When an O atom (bonded to 1 In, 1 Ga and 2 Zn at 1.85 to 2.24 Å) in am-InGaZnO₄ (pristine, quenched model 2) is calculated with HSE06 on r2SCAN geometries (remark: such values missed their lab check; a learned potential made the glass; the sign means little, as η is near 1), the ¹⁷O quadrupolar coupling constant C_Q is -2.79 MHz.